Simulation summary

formula  symmetry  theory  remark  result
calcium metagermanate wollastonite  P-1  r2SCAN  -  elongation of the Wulff polyhedron 1.062; flatness of the minimum-surface-energy crystal shape 1.59; Wulff area fraction of the main facet family 29 %; Wulff-averaged surface energy 0.90 J m⁻²; 5 nm particle formation energy -2.412 eV atom⁻¹; sphericity Ψ of the equilibrium particle shape 0.87
Sn3As4  P-43m  r²SCAN+rVV10  -  elongation of the Wulff polyhedron 1; flatness of the minimum-surface-energy crystal shape 1; Wulff area fraction of the main facet family 67 %; Wulff-averaged surface energy 0.627 J m⁻²; 5 nm particle formation energy 0.072 eV atom⁻¹; sphericity Ψ of the equilibrium particle shape 0.91
LaIrGeO  P4/nmm  r2SCAN  -  elongation of the Wulff polyhedron 1; flatness of the minimum-surface-energy crystal shape 1.25; Wulff area fraction of the main facet family 46 %; Wulff-averaged surface energy 1.21 J m⁻²; 5 nm particle formation energy -1.822 eV atom⁻¹; sphericity Ψ of the equilibrium particle shape 0.93
Ba2GeO4 (barium orthogermanate)  Pna2_1  r²SCAN+rVV10  -  elongation of the Wulff polyhedron 1.063; flatness of the minimum-surface-energy crystal shape 1.07; Wulff-averaged surface energy 0.93 J m⁻²
spinel Yb2MgS4  -  r²SCAN+rVV10  with most of the surface rearranged  elongation of the Wulff polyhedron 1; flatness of the minimum-surface-energy crystal shape 1; Wulff area fraction of the main facet family 100 %; Wulff-averaged surface energy 0.659 J m⁻²; 5 nm particle formation energy -1.804 eV atom⁻¹; sphericity Ψ of the equilibrium particle shape 0.92
LuMn6Sn6  P6/mmm  r2SCAN  -  elongation of the Wulff polyhedron 1; flatness of the minimum-surface-energy crystal shape 1.05; Wulff area fraction of the main facet family 40 %; Wulff-averaged surface energy 0.923 J m⁻²; 5 nm particle formation energy -0.026 eV atom⁻¹; sphericity Ψ of the equilibrium particle shape 0.95
Ba3BiAs4  Immm  r²SCAN+rVV10  -  elongation of the Wulff polyhedron 1.05; flatness of the minimum-surface-energy crystal shape 1.11; Wulff area fraction of the main facet family 28 %; Wulff-averaged surface energy 0.572 J m⁻²; 5 nm particle formation energy -0.867 eV atom⁻¹; sphericity Ψ of the equilibrium particle shape 0.95
V3AlC2  P6_3/mmc  r2SCAN  -  elongation of the Wulff polyhedron 1.17; flatness of the minimum-surface-energy crystal shape 1; Wulff area fraction of the main facet family 41 %; Wulff-averaged surface energy 2.387 J m⁻²; 5 nm particle formation energy -0.399 eV atom⁻¹; sphericity Ψ of the equilibrium particle shape 0.92